Simulation summary

Within r²SCAN, rhombohedral Y4Rh2Au in #166 is found to have a reflectance at 450 nm of 39 %, a reflectance at 550 nm of 47 %, a reflectance at 633 nm of 57 % and a reflectance at 650 nm of 57 %.
trigonal IrPd2Sb6 in #162 was studied in r²SCAN, where its reflectance at 450 nm equals 62 %, its reflectance at 550 nm equals 62 %, its reflectance at 633 nm equals 60 % and its reflectance at 650 nm equals 59 %.